Simulation summary

We ran r2SCAN+rVV10 on MoF6 adsorbed on a full inhibitor layer of butanal (bound by butanal → C4H7O* + ½ H2; 5.6 per nm²), less one molecule per cell, on clean TiN(100) (A = 1.78 nm² per cell) and found that its closest F···Ti contact, F of the molecule to Ti of the surface is 1.93 Å, its precursor Mo height above the top non-hydrogen atom of the undisturbed layer is -3.5 Å and its Bader net charge of the adsorbate is -1.62 e.